With r²SCAN, we obtain for trigonal TlTaB$_{2}$O$_{6}$ (space group P-3) a net magnetization of 0.00 μ_B/atom.